First-principles data

At the PBEsol on rescaled r2SCAN geometries level, Br trapped at a vacancy of Ni in NiAl (Pm-3m) (Br next to 8 Al and 6 Ni, including the vacancy's formation, Br taken from Br2 gas, removed Ni referred to the pure element) (remark: not checked against measurements) shows a dissolution energy neglecting zero-point vibrations of 4.30 eV and an impurity solution energy after r2SCAN zero-point correction of 4.32 eV.